Calculated properties

Lu4Ni3Si3I (space group Pmm2) / DFT (r2SCAN) / volume per atom: 19.8 Å³ per atom
B2CN2 (space group P3m1) / DFT (r2SCAN) / volume per atom: 5.8 Å³ per atom
CsGaTiO4 (space group Pna21) / DFT (r2SCAN) / net magnetization: 0.00 Bohr magnetons per atom
Y3AlO6 (space group Pnma), (120) face / DFT (r2SCAN) / E_surf: 1.39 J m⁻²
BaZr2Ir3PtAl2 (space group P4/nmm) / DFT (r2SCAN) / rigidity modulus: 39 GPa / Young's modulus: 96 GPa
Zr6Ru6OsAl (space group R-3), (10-11) face / DFT (r2SCAN) / E_surf: 2.50 J m⁻²
Pr3Ta3N8 (space group P21/c), elements: metals / DFT (r2SCAN) / lowest energy change on exchanging the positions of two dissimilar atoms: 2.07 eV
CsTh2I5 (space group Pbcm) / r2SCAN+rVV10 / mean specific surface energy of the Wulff polyhedron: 0.24 J m⁻² / Wulff area ratio A_{hkl}/A_total for the dominant form: 62 % / degree of flatness of the equilibrium particle shape: 3.54 / elongation of the Wulff shape: 1.07 / E_f of a 5 nm nanoparticle: -1.222 eV atom⁻¹
alpha-NdIr2Si2, (001) face, same facet, different termination / DFT (r2SCAN) / E_surf: 1.60 J m⁻²
CsBa2AgHg2Te2Se2F2 (space group Cm) / G0W0 with spin-orbit coupling / theoretical E_gap: 2.26 eV
GaZrNbO6 (space group P321) / DFT (r2SCAN) / net magnetization: 0.00 Bohr magnetons per atom
RbAgTe (space group Pmma) / DFT (r2SCAN) / net magnetization: 0.00 Bohr magnetons per atom